formula	space group	system	functional	result	expt.
half-Heusler HfNiSi	-	under biaxial strain of -3% in the (001) plane	DFT-PBEsol	directionally averaged hole effective mass (harmonic mean) 0.650 m_0; energy relative to the unstrained structure 30.76 meV per atom; avg. in-plane stress (+ = tension) -10.86 GPa	-
cubic perovskite PbTiO3	-	-	DFT (r2SCAN)	directionally averaged hole effective mass (harmonic mean) 0.452 m_0	-
Mg3PAs	Cmme	-	AM05	directionally averaged hole effective mass (harmonic mean) 0.447 m_0	-
wurtzite SiC	-	under biaxial strain of +1.6% in the (10-10) plane	GFN1-xTB (tight binding)	directionally averaged hole effective mass (harmonic mean) 1.023 m_0; energy relative to the unstrained structure 8.096 meV per atom; avg. in-plane stress (+ = tension) 7.047 GPa	unstrained SiC (α, hexagonal, P63mc): hole mass = 1 m_e